DFT results

[DD-PBE0 on HSE06 geometries] wurtzite AlN (P63mc), Zr on Al's site next to interstitial H, charge -1, spin 1/2, about Cs symmetry, nucleus: Al with 4 N at 1.85 to 1.91 Å, 3.06 Å from the atom with the most spin: quadrupole coupling eQVzz/h of ²⁷Al = 1.52 MHz, net spin on the atom (in its Voronoi cell) = 0.016 electrons